At the DFT (r2SCAN) level, CdGe2As2Cl2 (space group P-3m1) (carriers: holes, per-atom: 0.05) shows a r2SCAN Tc for p-type doping of 0.05 holes per atom of 0.6 K, a r2SCAN superconducting transition temperature from anisotropic theory with 0.05 holes per atom of 0.6 K, an e-ph coupling parameter for 0.05 doped holes per atom using the r²SCAN functional of 0.42 and a logarithmic average phonon frequency ω_log at 0.05 holes per atom in r2SCAN of 11.1 meV.